Computed values

Calculations on the aqueous cleavage of the Si-N bond of Si(NHSiH3)(OSiH3)(OH)-NHSiH3 (a cluster model of silicon oxynitride) by OH⁻ (3 further explicit waters, etchant at 1 mol/L, associative path) with PBE0-D3(BJ)/SMD//B3LYP-D4 (remark: this method missed its lab check; ωB97M-V's Si-N barriers are far below those from measured etch rates) yield a Gibbs energy of activation at 25 °C taken as the largest increase from the reactants or any preceding minimum of 45.7 kJ/mol and a log10 of the Eyring rate constant per bond (s⁻¹) at 25 °C and 1 M etchant of 4.8.
With r²SCAN-D4//PBE0-D3(BJ), we obtain for the gas-phase reaction CH3CH(CH3)NCHCHNH → CH3CHCH3 + NHCHCHN (remark: not checked against measurements) a reaction enthalpy at 298 K of 287.9 kJ/mol.
Calculations on gaseous Ru(allyl)2(CO)2 (name: bis(allyl)dicarbonylruthenium) with ωB97M-V//ωB97X-D3(BJ) yield a ΔE_relax (cation, neutral geometry → cation geometry) of -0.69 eV.
Calculations on the reaction O-H* + Hf(MeCp)2Me2 → O-Hf(MeCp)2Me* + CH4 (Hf(MeCp)2Me2 = dimethylbis(methylcyclopentadienyl)hafnium) at a full inhibitor layer of butanethiol (bound by BuSH + OH* → C4H9S* + H2O; 3.3 per nm²), less one molecule per cell, on amorphous HfO2 with 6.7 OH per nm² (1.19 nm² cell, gas at 10 Pa) with transition-state theory on optB88-vdW//r²SCAN+rVV10 (remark: not checked against measurements; one patch of a glass that a learned potential made; with estimated vibrations) yield a log₁₀ of the net reaction rate per surface site (s⁻¹) at 150 °C, side reactions ignored of 4.1, a log₁₀ of the net reaction rate per surface site (s⁻¹) at 250 °C, side reactions ignored of 3.5 and a log₁₀ of the net reaction rate per surface site (s⁻¹) at 350 °C, side reactions ignored of 2.6.
Calculations on the gas-phase unimolecular decomposition of the ZrOF cation to ZrO + F⁺ with ωB97M-V//ωB97X-D3(BJ) (remark: not checked against measurements; a ground state's spin is unsure; spin-contaminated) yield an E_diss at 0 K of 16.61 eV.
With LDA on r²SCAN+rVV10 geometries, we obtain for a freestanding Hf₀.₅Zr₀.₅O₂ membrane with (010) faces and 6 cation layers, derived from the monoclinic P21/c polymorph (alternating Hf and Zr planes, 2 NH₃ adsorbed per 27 Å² cell on each surface) (remark: not checked against measurements) a surface energy γ (mean of both faces, relative to the crystal and free NH3 at 0 K) of 0.3 J m-2, a total energy referenced to the bulk monoclinic (P21/c) crystal and isolated NH₃ molecules at T = 0 K of 91.2 meV per cation and an adsorption energy per NH₃ relative to the bare film (negative if favorable) of -1.092 eV.
With DFT-r2SCAN, we obtain for Co diffusion via vacancies in tetragonal WSi₂ (tungsten silicide) in #139 (Si-site substitutional–vacancy pair, vacancy also on the Si site) a Bader charge of Co in the lowest-energy configuration of 0.12 e, a magnetic moment of Co in the lowest-energy state of 1.87 μB, a ground-state relaxation volume of -1.2 Å^3, a shortest Co-Si distance in the lowest-energy state of 2.46 Å and a shortest Co-W distance in the lowest-energy state of 2.55 Å.
With LAK on r²SCAN geometries, we obtain for As-site-doped InAs (F-43m) with 6.6×10²⁰ Te atoms per cm³ (3.7% of that sublattice) (ordered neutral dopants, r2SCAN+rVV10 lattice parameters of the pristine host, spin-orbit coupling neglected) (remark: the same calculation in HSE06 missed its lab check) a calculated doped-minus-undoped band gap difference using the host-like band edges of 0.032 eV.
With DFT-r2SCAN, we obtain for O deposited randomly on bcc W(100) to an areal density of 3.7 atoms nm⁻² and annealed (average of 2 samples, 161 Å² surface supercell) (remark: the bare face reconstructs in this cell) an average interfacial W-O bond length (added atoms to substrate) of 1.94 Å.
With DFT-r2SCAN, we obtain for wurtzite AlN alloyed with B at 8.33% of cation sites, where B-containing and B-free basal cation planes alternate (Al₄₄B₄N₄₈ periodic cell, no epitaxial constraint, relaxed lattice) a static dielectric constant perpendicular to c at fixed strain of 8.51 and an ε_33^S (static) of 9.43.
Calculations on the gas-phase dissociative electron attachment e⁻ + HfMe4 → HfMe3⁻ + CH3 with ωB97M-V//ωB97X-D3(BJ) (remark: not checked against measurements) yield a minimum energy thermochemically required for the reaction at 0 K of 3.16 eV.
Calculations on the aqueous oxidation of the Si-Si bond of Si(OH)3-SiH3 (a cluster model of silicon) by HO2⁻ (no further explicit waters, etchant at 1 mol/L, multistep oxidation) with PBE0-D3(BJ)/SMD//B3LYP-D4 (remark: this method missed its lab check; the change with temperature is unreliable; with so few waters the separated reactants lie too high, so the etchant seems too reactive) yield a log10 of the Eyring rate constant per bond (s⁻¹) at 80 °C and 1 M etchant of 7.1.
Calculations on the A-type step on the (111) surface of NiSi₂ (nickel disilicide) (CaF₂ structure, non-reconstructed, from vicinal (335) with monolayer steps separated by 12.1 Å terraces, complete Si–Ni–Si sandwich on top, step-edge termination with the third lowest PBEsol energy midway between the Si-rich and Ni-rich limits, fewest neighbors on Ni (4), 1 fewer Si per edge repeat than bulk and terraces account for) with RPBE on rescaled PBEsol geometries (remark: the same calculation in r2SCAN+rVV10 missed its lab check) yield a ledge energy per edge period with μ at the mean of its pure-element bounds of 706 meV, a ledge energy per unit length at the centre of the chemical potential window set by the pure elements of 182.4 meV/Å, a step energy per repeat unit under Ni-rich conditions (Δμ_Ni = 0 relative to elemental Ni) of 472 meV and a step energy per repeat unit under Si-rich conditions (Δμ_Si = 0 relative to elemental Si) of 940 meV.
With transition-state theory on rev-vdW-DF2//r²SCAN+rVV10, we obtain for the reaction CH3O3S* + H2 → MeSO3H + H* at a full inhibitor layer of methanesulfonic acid (bound by MeSO3H + NH2* → CH3SO3* + NH3; 3.4 per nm²) on amorphous Si₃N₄ surface with 4.3 NH₂ nm⁻² and 4.3 NH nm⁻² (1.16 nm² supercell, gas pressure 10 Pa) (remark: r2SCAN+rVV10 missed its lab check on layers' densities and losses; its edge-sharing tetrahedra may be unusually reactive; one patch of a glass that a learned potential made; the loss may only thin the layer; the slab has a lower form) a log₁₀ of the net reaction rate per surface site (s⁻¹) at 150 °C, side reactions ignored of -23.0, a log₁₀ of the net reaction rate per surface site (s⁻¹) at 250 °C, side reactions ignored of -18.2, a log₁₀ of the net reaction rate per surface site (s⁻¹) at 350 °C, side reactions ignored of -15.0 and a log₁₀ of the net reaction rate per surface site (s⁻¹) at 450 °C, side reactions ignored of -12.6.
Calculations on an O atom (bonded to 1 In, 1 Ga and 1 Zn; 2.95 Å from the defect) at an O vacancy holding one H (charge +1; as H on metal; the missing O was bonded to 1 In, 1 Ga and 2 Zn; nearest metals Ga at 1.9 Å, Zn at 2.3 Å, Zn at 2.4 Å, In at 2.5 Å and Zn at 3.2 Å) in InGaZnO₄ in the amorphous phase with LAK on r²SCAN geometries (remark: such values missed their lab check; a learned potential made the glass) yield a ¹⁷O NMR quadrupolar coupling parameter C_Q of 5.13 MHz.
With rev-vdW-DF2//r²SCAN+rVV10, we obtain for tetraisopropoxohafnium adsorbed on wurtzite-structure (B4) CoO(0001) with 5.7 bridging OH per nm², standing in for the native oxide of cobalt (1.40 nm² supercell) (remark: not checked against measurements; includes a rearrangement of the surface; this method nearly closes the oxide's gap) an adsorption energy of the intact molecule, negative when bound of -2.41 eV.
With DFT-HSE06, we obtain for V_O in TaN(001)/a-Al₂O₃/TaN(001) with 4.8 additional O/nm² (in a-Al₂O₃, 7.8 Å from the outermost atomic plane of the electrode at interface 2, coordinated by 3 Al, 8.0×10¹³ cm⁻²) (remark: one site in one model; not checked against measurements) a formation energy at the metal gate Fermi level, chemical potential from O₂ molecules of 6.57 eV, a scavenging energy for moving this site's O to an interstitial site inside the electrode (negative = favourable) of 6.10 eV and an O transfer energy from this site to the nearer interface (negative = favourable) of 3.76 eV.
With RPBE-D3//r²SCAN+rVV10, we obtain for ZrCl₄ adsorption on Si(100)-2×1 with a single F on each atom of every dimer (undissociated, 0.85 molecules/nm²) (remark: not checked against measurements; at best metastable, as a reacted form is lower in r2SCAN+rVV10) an energy of adsorption, negative when adsorption is favorable of -0.25 eV.
With DFT-r2SCAN, we obtain for a Zn atom (bonded to 4 O; 3.56 Å from the defect) at an O vacancy holding two H (charge +2; as one H on metal and a hydroxyl; the missing O was bonded to 4 In and 1 Zn; nearest metals Zn at 2.0 Å, In at 2.3 Å, In at 2.6 Å, In at 2.7 Å and In at 2.8 Å) in amorphous In-Zn oxide (In:Zn = 5:1) (remark: not checked against measurements; a learned potential made the glass; without the cell's charged background, about 0.2 eV higher per unit of positive charge; with the core hole its sign may differ) an initial-state zinc 1s core-electron binding energy minus its mean value in the film without defects of 0.06 eV and a change in the atom's initial-state Zn 1s binding energy on introducing the defect of 0.22 eV.
Calculations on the Si(OH)₃-OAs(OH)₂ + H₃PO₄ reaction (aqueous, Si-O cleavage, As-doped oxide cluster model) (microsolvated by 3 extra waters, 1 mol/L etchant, associative route) with ωB97M-V/SMD//B3LYP-D4 (remark: this method missed its lab check; the change with temperature is unreliable) yield a Gibbs energy of activation at 80 °C taken as the largest increase from the reactants or any preceding minimum of 76.2 kJ/mol, a log10 of the Eyring rate constant per bond (s⁻¹) at 80 °C and 1 M etchant of 1.6, a Gibbs energy of activation at 160 °C taken as the largest increase from the reactants or any preceding minimum of 94.8 kJ/mol and a log10 of the Eyring rate constant per bond (s⁻¹) at 160 °C and 1 M etchant of 1.5.
With TASK, we obtain for tetragonal tin monophosphide (remark: not checked against measurements) a ballistic conductance per unit area across the (001) plane of 0.207 ×10¹⁵ S/m², a ballistic conductance per unit area across the (100) plane of 0.768 ×10¹⁵ S/m², a ballistic conductance per unit area across the (110) plane of 0.668 ×10¹⁵ S/m², a ballistic conductance per unit area across the (101) plane of 0.654 ×10¹⁵ S/m², a ballistic conductance per unit area across the (111) plane of 0.622 ×10¹⁵ S/m² and a direction-averaged specific Sharvin conductance of 0.587 ×10¹⁵ S/m².
Calculations on the reaction O(g) → O(surface) on O adsorbed on clean Cu(100), coverage 3.9 nm⁻² (1.01 nm² surface cell) with RPBE//r²SCAN+rVV10 (remark: r2SCAN+rVV10 missed its lab check) yield a mean energy of reaction for building up this coverage from zero of -4.48 eV.
With CCSD(T)//PBE0-D3(BJ), we obtain for the gas-phase reaction Al(NEtMe)3 + H2S → Al(NEtMe)2(SH) + HNEtMe (remark: not checked against measurements; the reactants first form a complex; the barrier from the reactants' complex may be much higher) a ΔH‡ (298 K), one step, relative to separated reactants of -9.9 kJ/mol.
With DFT-r2SCAN, we obtain for an O atom (neighbours Ga at 1.85 Å (which has 4 O), Zn at 2.00 Å (4 O), Zn at 2.03 Å (3 O), In at 2.32 Å (5 O); 2.37 Å from the defect) at an O vacancy holding one H (charge -1; as H on metal; the missing O was bonded to 2 Ga and 2 Zn; nearest metals Ga at 1.8 Å, Ga at 2.2 Å, Zn at 2.4 Å, Zn at 2.6 Å and Zn at 2.9 Å) in amorphous 1:3:6 indium-gallium-zinc oxide (remark: such values missed their lab check; a learned potential made the glass; metals trap two of the electrons, and in HSE06 such forms are almost never as stable as charge +1) a ¹⁷O NMR quadrupolar coupling parameter C_Q of -3.53 MHz and an electric-field-gradient (EFG) asymmetry η of 0.46.
Calculations on wurtzite-type Al₀.₇₅Sc₀.₂₅N with yttrium substituted on 16.7% of the cation sites (unstressed, one Al₂₈Sc₁₂Y₈N₄₈ SQS, uniform polarity inversion across the flat-layer hexagonal state) with DFT (LDA) (remark: the same calculation in r2SCAN+rVV10 missed its lab check; real films switch at far lower fields) yield a homogeneous-switching coercive field from the path's steepest slope, forward of 10.2 MV/cm and an ideal coercive field from the steepest point of the switching energy profile, backward of 11.2 MV/cm.
With ωB97M-V//ωB97X-D3(BJ), we obtain for gaseous TeO2F (name: fluorodioxotellurium) a positive-ion energy change on relaxing from the neutral's geometry (ion undergoes rearrangement) of -1.26 eV and an anion relaxation energy (E_relaxed − E_neutral geometry) of -0.40 eV.
With DFT-r2SCAN, we obtain for wurtzite-type ZnO with cadmium substituted on 25% of the cation sites (stress-free, Zn₃₆Cd₁₂O₄₈ SQS supercell, one configuration, monodomain) (remark: not checked against measurements) a piezoelectric stress coefficient e33 of 1.39 C m⁻², a piezoelectric stress coefficient e31 of -0.65 C m⁻², a piezoelectric stress coefficient e15 of -0.51 C m⁻² and an effective e31 of a clamped film of -1.46 C m⁻².
Calculations on polar o-Hf₀.₅Zr₀.₅O₂ with 3.12% of the cations replaced by Ca and 1.56% of the O sites left vacant as compensation (biaxially strained (-1%) (111) film, single Zr₁₆Hf₁₅CaO₆₃ SQS, coherent polarization reversal through the tetragonal structure) with r²SCAN+rVV10 (remark: not checked against measurements) yield a polarization reversal barrier of 55.2 meV per formula unit, an energy of the switched state referenced to the as-built state, dopants staying on the same sites of 21.2 meV per formula unit, a ½ΔP on switching, c-axis component of 50.7 μC/cm2 and a projection of the spontaneous electric polarisation onto the film normal of 29.9 μC/cm2.
Calculations on a WS₂/MoS₂/WS₂ trilayer with AbA BaB AbA stacking (stacking order: bottom → top, anions: uppercase, in-plane lattices: strained to match) with r²SCAN+rVV10 (remark: not checked against measurements) yield a calculated energy gap of 1.1 eV.
Calculations on rock salt Al0.75Sc0.25N with P on 8.33% of the anion sites (zero pressure, one Al₃₆Sc₁₂P₄N₄₄ SQS) with r²SCAN+rVV10 (remark: this method missed its lab check) yield an energy relative to the wurtzite-type (B4) structure of 293.7 meV per formula unit.
With PBEsol + non-self-consistent spin-orbit coupling on rescaled r²SCAN geometries, we obtain for a free-standing 1.23 nm diameter [2-1-10] nanowire of Os in P63/mmc (23 atoms per repeat, 300 K, current along the wire) (remark: not checked against measurements; functionals differ widely on its moments; its moments gain little, and may vanish with more k-points) a G_ball of 19.5 G₀, a G_ballistic/A of 1.29 ×10¹⁵ S/m², a per-area ballistic conductance ratio (G/A)/(G/A)_bulk of 1.14 and a bulk-normalized conductivity (CRTA, same τ as bulk) of 0.719.
Calculations on substitutional Zr on the Mo site in freestanding 2H-MoTe₂ monolayer with r²SCAN+rVV10 with spin–orbit coupling (remark: such values missed their lab check) yield a charge-state transition level (−2/−1) referenced to the VBM of 0.99 eV, a charge-state transition level (−2/−1) under the CBM of 0.04 eV and an ε(-1/-2) − E_vac of -3.95 eV.